TlTaO2I2 [No. 123] by r2SCAN+rVV10 => net spin moment 0.00 Bohr magnetons per atom
Fe2OF3 [No. 38] by r2SCAN+U => net spin moment 0.17 Bohr magnetons per atom
Li2NiAl3 [No. 166] by DFT (PBE) => net spin moment 0.00 Bohr magnetons per atom
Rb2Br3ClF2 [No. 107] by DFT (r2SCAN) => net spin moment 0.00 Bohr magnetons per atom
Na2TaNbO6 [No. 14] by DFT (r2SCAN) => net spin moment 0.00 Bohr magnetons per atom
Cs2PdCl2F4 [No. 139] by DFT (r2SCAN) => net spin moment 0.00 Bohr magnetons per atom
α-Ta2C [P-3m1] by DFT (r2SCAN) => net spin moment 0.00 Bohr magnetons per atom
Na5TiNb3O12 [No. 143] by DFT (PBEsol) => net spin moment 0.00 Bohr magnetons per atom
Tl4GeO4 [No. 88] by DFT (r2SCAN) => net spin moment 0.00 Bohr magnetons per atom
NbOCl3·H2O [No. 11] by PBE0 => net spin moment 0.00 Bohr magnetons per atom
LaLuMg2 [No. 225] by DFT (r2SCAN) => net spin moment 0.00 Bohr magnetons per atom
PtSnS [No. 146] by r2SCAN+rVV10 => net spin moment 0.00 Bohr magnetons per atom